Calculated properties

ZrSnW₂N₆ (space group P2₁/c) | r2SCAN+rVV10 | cell volume per atom: 12.7 Å³/atom
MnTiIrO₆ (space group Pna2₁) | r2SCAN+U | largest atomic magnetic moment: 2.78 μB | μ_0M_s: 0.26 T | energy of the lowest non-ferromagnetic order relative to the ferromagnetic state: 10 meV per magnetic atom
Fe2V2O7 (space group Fdd2) | r2SCAN+U | decomposition energy (negative if stable): 39 meV per atom
Y₄Zr₄O₅N₄I₆ (space group P4̄m2) | r2SCAN+rVV10 | ΔEf: -2.52 eV per atom
CsNa₂LaBi₂ (space group Pmmn) | r2SCAN | net magnetization: 0.00 Bohr magnetons per atom
Ba₆Nb₃Mo₄O₂₁ (space group R3̄) | r2SCAN | shear modulus: 106 GPa | Young's modulus E: 265 GPa
SnGeO (space group Cmcm) | r2SCAN+rVV10 | mass per unit volume: 6.14 g/cc | decomposition energy (negative if stable): 255 meV per atom | cohesive energy of the solid: 4.18 eV per atom | D(EF): 0.05 per eV per atom
Y₃Ni₆N (space group Pm) | r2SCAN (remark: the magnetic order is undecided) | largest atomic magnetic moment: 0.49 μB | μ_0M_s: 0.11 T | absolute DOS spin polarization at EF: 33 % | energy of the lowest non-ferromagnetic order relative to the ferromagnetic state: 0.0 meV per magnetic atom
CrNb₆O₄ (space group I4mm), element: O | r2SCAN | binding energy of the most weakly bound O atom: 5.71 eV | negative of the relaxation volume of the lowest-energy O vacancy: -0.2 Å³ | change in net cell magnetisation due to a single neutral O vacancy: 0.02 μB
KBaNbMoO₆ (space group Fddd), j: 0.2, double counting: following, bands: pbesol, kelvin: 600 | PBEsol+DMFT at 600 K with J = 0.2 eV, paramagnetic | gap in the paramagnetic DMFT spectral function: 0.0 eV | DMFT quasiparticle mass enhancement m*/mb: 1.45 | coefficient of the T-linear electronic heat capacity per formula unit in DMFT: 19.5 mJ/(mol K²) | largest dynamically screened local magnetic moment along a single axis in the paramagnetic phase (DMFT): 0.47 μB | largest equal-time local moment along one axis in DMFT: 1.63 μB
ZrNiAg₂ (space group Pmmn) | r2SCAN | cell volume per atom: 17.0 Å³/atom
Cu₂In₂O₅ (space group Pna2₁) | r2SCAN+U | bulk modulus K: 146 GPa